formula, system, functional, remark, result
amorphous SiO2 with 4.1 OH per nm², "reaction O-H* + WCl5 → O-WCl4* + HCl, 1.45 nm² cell, gas at 10 Pa", transition-state theory on optB88-vdW//r2SCAN+rVV10, r2SCAN+rVV10 missed its lab check on sticking probabilities; a lower path may exist; one patch of a glass that a learned potential made; the saddle may be that of another motion; the slab has a lower form, "lg(r_net / s⁻¹) per site, competing pathways excluded, T = 150 °C 4.1; lg(r_net / s⁻¹) per site, competing pathways excluded, T = 250 °C 4.0; lg(r_net / s⁻¹) per site, competing pathways excluded, T = 350 °C 3.6; lg(r_net / s⁻¹) per site, competing pathways excluded, T = 450 °C 3.1"
β-Si3N4(0001) with 6.0 Cl and 6.0 NH per nm², "reaction aniline → NHPh* + H* (by N-H scission, opening one of the surface's Si-N bonds), 1.50 nm² cell, gas at 10 Pa", transition-state theory on r2SCAN+rVV10, "this method missed its lab check on sticking probabilities; a higher saddle may lie on the way; the product can fall back, so it assumes a further step that takes 1 s; with estimated vibrations", "lg(r_net / s⁻¹) per site, competing pathways excluded, T = 150 °C -30.2; lg(r_net / s⁻¹) per site, competing pathways excluded, T = 250 °C -24.9; lg(r_net / s⁻¹) per site, competing pathways excluded, T = 350 °C -22.9; lg(r_net / s⁻¹) per site, competing pathways excluded, T = 450 °C -21.7"
bare Ru(0001), "reaction [C5H6O2]H* + Ru(dmpd)2 → [C5H6O2]Ru(dmpd)* + Hdmpd (Ru(dmpd)2 = bis(2,4-dimethylpentadienyl)ruthenium) at a full inhibitor layer of acetylacetone (enol) (bound by Hacac → C5H7O2* + ½ H2; 2.5 per nm²), less one molecule per cell,, 1.57 nm² cell, gas at 10 Pa", transition-state theory on rev-vdW-DF2//r2SCAN+rVV10, "not checked against measurements; from a constrained structure, not a true saddle; with estimated vibrations", "lg(r_net / s⁻¹) per site, competing pathways excluded, T = 150 °C -9.9; lg(r_net / s⁻¹) per site, competing pathways excluded, T = 250 °C -8.5; lg(r_net / s⁻¹) per site, competing pathways excluded, T = 350 °C -7.6"
clean (110) surface of tungsten, "reaction Hf(NMe2)4 → C8H23HfN4* + H* (by C-H scission; Hf(NMe2)4 = tetrakis(dimethylamido)hafnium) at a full inhibitor layer of p-toluidine (bound by toluidine → C7H8N* + ½ H2; 2.0 per nm²), surface cell area 1.48 nm², p = 10 Pa", transition-state theory on optB88-vdW//r2SCAN+rVV10, "not checked against measurements; an unconfirmed saddle; assumes that the H is carried off; the inhibitors move aside, over an unknown barrier; with estimated vibrations", "lg(r_net / s⁻¹) per site, competing pathways excluded, T = 150 °C -13.8; lg(r_net / s⁻¹) per site, competing pathways excluded, T = 250 °C -12.5; lg(r_net / s⁻¹) per site, competing pathways excluded, T = 350 °C -11.6"
amorphous Al2O3 with 7.2 OH per nm², "reaction [C5H7O2]* + MoO2Cl2 → Cl* + [C5H7O2]MoO2Cl* at a full inhibitor layer of acetylacetone (enol) (bound by Hacac + OH* → C5H7O2* + H2O; 3.6 per nm²), less one molecule per cell,, 1.11 nm² cell, gas at 10 Pa", transition-state theory on optB88-vdW//r2SCAN+rVV10, "not checked against measurements; a surface atom is drawn up, over an unknown barrier; from a constrained structure, not a true saddle; one patch of a glass that a learned potential made; the product can fall back, so it assumes a further step that takes 1 s; the slab has a lower form; the top may be a constrained point on the way into the layer; with estimated vibrations", "lg(r_net / s⁻¹) per site, competing pathways excluded, T = 250 °C -11.5; lg(r_net / s⁻¹) per site, competing pathways excluded, T = 400 °C -12.0; lg(r_net / s⁻¹) per site, competing pathways excluded, T = 550 °C -12.2"